Calculated properties

With r2SCAN+rVV10, we obtain for monoclinic K₃Ca₂USe₆ (C2/m, No. 12) a calculated bandgap of 1.44 eV. With r2SCAN+rVV10 shifted to the HSE06 gap, we obtain for triclinic CsTlSiSe<sub>3</sub> (P-1, no. 2) a refractive index at 589 nm in a direction 11° from the a axis of 2.42, a refractive index n at 39° from [010] (λ = 589 nm) of 2.45 and a n (λ = 589 nm, E at 27° to c) of 2.67. Calculations on cubic Ra<sub>2</sub>ThTiO<sub>6</sub> (Fm-3m, no. 225) with r2SCAN meta-GGA yield an electron occupation of the 6d subshell per thorium atom of 1.6, a VBM-referenced center of mass of the occupied Th 6d partial DOS of -2.55 eV, an electron occupation of the 5f subshell per thorium atom of 0.8, a VBM-referenced center of mass of the occupied Th 5f partial DOS of -1.43 eV, an electron occupation of the 3d subshell per titanium atom of 1.9 and a VBM-referenced center of mass of the occupied Ti 3d partial DOS of -2.62 eV. With r2SCAN meta-GGA, we obtain for the 99Ru Mössbauer resonance in cubic MgTaCoRu (F-43m, no. 216) a δ<sub>IS</sub> (Ru, rel. to Ru metal) of -0.03 mm/s, a signed quadrupole coupling constant (QCC) of Ru of -0.01 mm/s, an electric field gradient V<sub>zz</sub> at Ru of -0.107 ×10²¹ V/m² and a ruthenium electric field gradient (EFG) asymmetry parameter of 0.00. Calculations on Pd3ZnIn3 (R-3m) with r2SCAN meta-GGA yield a CIELAB lightness of 77, a CIELAB a* (+ red, − green) of 14, a color parameter b* of 6 and a CIELAB chroma of 15. Calculations on orthorhombic BaAu<sub>3</sub>P (Cmcm, no. 63) with r2SCAN meta-GGA yield an electric field gradient V<sub>zz</sub> at Ba of -3.01 ×10²¹ V/m², a barium electric field gradient (EFG) asymmetry parameter of 0.07, an absolute value of the nuclear quadrupole coupling constant of barium of 17.2 MHz, a position of the highest-frequency peak in the barium NQR spectrum of 8.60 MHz, an electric field gradient V<sub>zz</sub> at P of 2.31 ×10²¹ V/m² and a phosphorus electric field gradient (EFG) asymmetry parameter of 0.69. With r2SCAN shifted to the HSE06 gap, we obtain for orthorhombic SmBS<sub>3</sub> (Pna2<sub>1</sub>, no. 33) an a-axis refractive index at 589 nm of 2.53, an index of refraction along b at a wavelength of 589 nm of 2.65 and a n<sub>c</sub>(589 nm) of 2.63. With r2SCAN+U shifted to the HSE06 gap, we obtain for orthorhombic TiF<sub>3</sub> (Cmmm, no. 65) an a-axis refractive index at 589 nm of 1.51, an index of refraction along b at a wavelength of 589 nm of 1.52 and a n<sub>c</sub>(589 nm) of 1.51.